First-principles data

| crystal | space group | case | functional | total magnetisation of a 1-atom cell strained 0% in tension [Bohr magnetons] | total magnetisation of a 1-atom cell strained 1% in tension [Bohr magnetons] | total magnetisation of a 1-atom cell strained 2.5% in tension [Bohr magnetons] | total magnetisation of a 1-atom cell strained 5% in tension [Bohr magnetons] | total magnetisation of a 1-atom cell strained 6.2% in tension [Bohr magnetons] | total magnetisation of a 1-atom cell strained 7.5% in tension [Bohr magnetons] |
|---|---|---|---|---|---|---|---|---|---|
| Ni | Fm-3m, cubic | in tension along [110], other stresses relaxed | PBEsol | 0.62 | 0.62 | 0.62 | 0.62 | 0.62 | 0.62 |